Compound  Space group  Case  Theory  Remark  ⁹¹Zr anisotropic hyperfine coupling constant b (A∥ = a + 2b) [MHz]
monoclinic HfO2  P21/c  Zr on Hf's site next to a vacancy of O, charge +1, spin 1/2, on the O site with 3 Hf at a mean 2.08 Å, about C1 symmetry, nucleus: Zr with 6 O at 2.03 to 2.24 Å, part of the defect and with the most spin  DD-PBE0 on HSE06 geometries  the isotropic part lacks core polarization  -14.6
ZrSiO4  I41/amd  F on O's site next to N on O's site, charge +1, spin 1/2, about Cs symmetry, nucleus: Zr with 6 O at 2.05 to 2.25 Å, 1 N at 2.30 Å and 1 F at 2.34 Å, 2.3 Å from the atom with the most spin  HSE06  the isotropic part lacks core polarization  0.57